Computed values

Q: What does LAK on r2SCAN geometries give for an O atom (bonded to 1 In, 1 Ga and 1 Zn; 3.79 Å from the defect) at an O vacancy holding one H (charge -1; as H on metal; the missing O was bonded to 1 In, 1 Ga and 1 Zn; nearest metals Ga at 1.8 Å, Zn at 2.1 Å, In at 2.3 Å, Zn at 2.9 Å and Zn at 3.2 Å) in low-density amorphous InGaZnO4 (5.24 g/cm³) (remark: such values missed their lab check; a learned potential made the glass; it may ionize in a larger cell; metals trap two of the electrons, and in HSE06 such forms are almost never as stable as charge +1)?
A: The quadrupole coupling C_Q of ¹⁷O is -2.93 MHz.

Task: estimate the r2SCAN+rVV10 result for the reaction O-ZrCl3* + NH3 → O-ZrCl2(NH2)* + HCl (co-reactant's ligand exchange; following O-H* + ZrCl4 → O-ZrCl3* + HCl; the grafted Zr is bonded to one O and one OH of the surface) on α-cristobalite SiO2(101) with 4.9 single silanols per nm² (1.63 nm² cell).
Answer: zero-point correction to the activation barrier (from the adsorbed state) -0.20 eV, zero-point correction to the transition-state energy (relative to the separated reactants) -0.07 eV, zero-point correction to the adsorption energy before reaction 0.12 eV and zero-point correction to the reaction energy (from the separated reactants to the separated products) -0.12 eV